DFT results

revTPSS predicts that Y2TiIrSi2 [P-4m2] has a total magnetic moment per atom of 0.2 μ_B/atom.
GW (G0W0@r2SCAN) predicts that monoclinic ordered W$_{0.5}$Mo$_{0.5}$Se$_{0.75}$Te$_{1.25}$ [Cm] has a calculated E$_{gap}$ of 1.2 eV.
PET-OMAD-S (machine-learned potential) gives monoclinic CGe$_4$Si$_7$ [Pm] a Debye temperature from elastic constants of 461.2 K.
r2SCAN gives tetragonal NbPdTa [P4/nmm] (-4.5% biaxial strain in the (001) plane) a mean atomic volume of 16 Å^3/atom.